With HISS+SOC, we obtain for tetragonal Cu2ZnCl4 [No. 121] a bulk modulus B0 of 21 GPa. Calculations on hexagonal Zr2N2Se [No. 194] (+0.5% (0001) biaxial strain) with HISS yield a calculated lowest direct band-gap energy E_dir of 2.918 eV, a strain energy of 0.835 meV atom⁻¹ and an average in-plane stress (σxx + σyy)/2 (tensile > 0) of 1.760 GPa. In experiments on ZrSeS (P-3m1), the band gap is 1.46 eV (single crystal, n-type, approximate). With HSE06+D3(BJ), we obtain for monoclinic ZrSeS [No. 8] a calculated electronic band gap of 0.97 eV. With GGA-PBEsol, we obtain for cubic zirconium monogermanide [No. 225] an electron-phonon mass enhancement parameter λ of 0.207 and an electronic mean free path at T = 300 K of 12.09 nm. Calculations on tetragonal IrCu8 [No. 139] (ε_[110] = +1.5%, uniaxial) with r²SCAN+rVV10 yield a calculated electronic band gap of 0.00 eV. With r²SCAN+rVV10, we obtain for orthorhombic Zr3SeS [No. 63] a volume of 20.5 Å^3/atom. Calculations on WMo [C2/m] (on the lattice of TaMo) with r2SCAN meta-GGA yield a D(E) averaged from about 0.2 eV below to about 0.2 eV above EF of 0.492 states/eV per atom, an unscreened plasma energy averaged over polarisation directions of 7.155 eV and an orientation-averaged ρλ product of 8.423 10⁻¹⁶ Ω m². With DFT-LDA, we obtain for Nb5Mo3 [P4/mmm] (+2% biaxial strain in the (100) plane) a D(E) averaged from about 0.2 eV below to about 0.2 eV above EF of 0.828 states/eV per atom. With PET-MAD-S 1.6 (machine-learned potential), we obtain for InGaAl4N6 [P3m1] a lowest zone-centre optic mode frequency (negative when imaginary) of 71.21 cm-1, an average lattice thermal conductivity at 300 K of 92.01 W m⁻¹ K⁻¹, a lattice thermal conductivity perpendicular to the c axis at 300 K of 118.6 W m⁻¹ K⁻¹, a κL along the c axis at 300 K of 38.76 W m⁻¹ K⁻¹ and an orientation-averaged phonon thermal conductivity at 300 K for isotopically pure material of 94.27 W m⁻¹ K⁻¹. Calculations on Al3GaSe6 [Cm] with r2SCAN meta-GGA yield an average electronic part of the relative permittivity of 4.850 and a n∞ (orientational average) of 2.202. With DFT-LDA, we obtain for BiSbOS2 [P4/nmm] (remark: doubtful: it includes the strain energy of another functional's geometry) a ΔEf of -0.80 eV/atom. With r2SCAN meta-GGA, we obtain for Tl2H2I3Br [Fmm2] a hole eff. mass (directional harmonic avg.) of 0.497 m_0, a highest zone-center phonon frequency of the computed cell of 1253 cm-1 and an excess enthalpy over a mechanical mixture of I4/mcm TlHBr2 and I4/mcm TlHI2 of 2.100 meV atom⁻¹.